{"formula": "ordered NbW₀.₅Mo₀.₅O₄", "sg": "C2/m", "xc": "GGA-PBE", "net magnetization [μ_B/atom]": 0.1}